Calculated properties

## SrPt4Si4 (100) surface (space group I422)
r2SCAN meta-GGA results
work function: 3.21 eV

## Sr2PdSn6 (space group Cmce), (100) surface
r2SCAN meta-GGA results
work function: 2.92 eV

## LaPd2Ga3 (11-20) surface (space group P6/mmm)
DFT (PBEsol) results
work function: 4.03 eV

## BaAuGa (0001) surface (space group P6_3/mmc)
r2SCAN meta-GGA results
work function: 1.79 eV